Calculated properties

Formula; Case; Theory; Remark; FK-model line energy of a shear stacking boundary [eV/nm]; Tensile-type domain boundary energy (Frenkel-Kontorova) [eV/nm]; Frenkel–Kontorova width of a tensile-type domain wall [nm]
bilayer of SnSSe (Se-Sn-S from the bottom) on SnSSe (S-Sn-Se from the bottom) sliding from AbC AcB to AbC BaC stacking; registry given bottom first, anions in caps; r2SCAN+rVV10; not checked against measurements; 0.720; 1.174; 6.29
bilayer of MoSSe (Se-Mo-S from the bottom) over MoSSe (S-Mo-Se from the bottom) along the sliding path from AbA BcB to AbA CaC; ε_biaxial = -2%, registry given bottom first, anions in caps; r2SCAN+rVV10; not checked against measurements; 0.867; 1.396; 7.62
bilayer of α-In₂Se₃-type In₂S₃ (fourfold side down) on α-In₂Se₃-type In₂S₃ (fourfold side up) sliding from AcBbA BcCaB to AcBbA CaAbC stacking; ε_biaxial = +2%, registry given bottom first, anions in caps; DFT-LDA; "not checked against measurements; a layer's own planes slip at some shifts, so it may keep its form only by symmetry"; 0.771; 1.374; 5.55
antiparallel MgI₂ bilayer undergoing an interlayer translation from the AbC AcB to the AbC BaC registry; registry given bottom first, anions in caps; r2SCAN+rVV10; not checked against measurements; 0.428; 0.707; 5.86
a bilayer of WSiGeN4 (N-Ge-N-W-N-Si-N from the bottom) on WSiGeN4 (N-Si-N-W-N-Ge-N from the bottom) sliding from AbBcBbA BcCaCcB to AbBcBbA CaAbAaC stacking; sites lettered from the bottom, anions in capitals; DFT-LDA; not checked against measurements; 1.524; 2.580; 12.23
parallel GaS bilayer along the AbbA BccB → AbbA CaaC sliding path; 4 GPa out-of-plane compression, bottom-to-top site notation, anions capitalized; DFT-LDA; not checked against measurements; 1.311; 2.126; 3.79
S/S-interfaced GaSe-type In₂SSe bilayer, atomic planes Se-In-In-S-S-In-In-Se from the bottom, sliding AbbA BccB to AbbA CaaC; registry given bottom first, anions in caps; rev-vdW-DF2; "not checked against measurements; sensitive to the choice of valence shells"; 0.699; 1.161; 5.15